Calculated properties

formula	space group	method	result
Tl2BiBr5	Pnma	r²SCAN	high-frequency dielectric constant 5.47
orthorhombic CdBiAgSe3	Imm2	r²SCAN	high-frequency dielectric constant 20.05
tetragonal Tl4LiF5	I4/m	r²SCAN	high-frequency dielectric constant 4.14; wavenumber of the softest optical phonon 39 cm^-1; highest optical phonon frequency for q → 0 including the nonanalytic term 464 cm^-1
tetragonal CuNa5O2S	P4/mmm	r²SCAN	high-frequency dielectric constant 3.20; wavenumber of the softest optical phonon 90 cm^-1; highest optical phonon frequency for q → 0 including the nonanalytic term 719 cm^-1; frequency of Na vibrating in phase with its periodic images 200 cm^-1